Simulation summary

Na5SnSb4 [P4/m] by DFT (PBE) -> ρ 4.53 g/cm^3, formation energy ΔEcp relative to the most competing phases 42 meV atom⁻¹, cohesive energy per atom 2.23 eV atom⁻¹, electronic DOS g(EF) 0.41 per eV per atom
CaRhGe2 [Cmcm] by DFT (r2SCAN) -> ρ 6.04 g/cm^3, formation energy ΔEcp relative to the most competing phases 62 meV atom⁻¹, cohesive energy per atom 4.51 eV atom⁻¹, electronic DOS g(EF) 0.42 per eV per atom
LiBF3(BF4) [P3] by DFT (r2SCAN) -> ρ 2.07 g/cm^3, formation energy ΔEcp relative to the most competing phases 30 meV atom⁻¹, cohesive energy per atom 5.08 eV atom⁻¹
LaCu2In [Fm-3m] by DFT (r2SCAN) -> ρ 7.86 g/cm^3, formation energy ΔEcp relative to the most competing phases 62 meV atom⁻¹, cohesive energy per atom 3.82 eV atom⁻¹, electronic DOS g(EF) 0.36 per eV per atom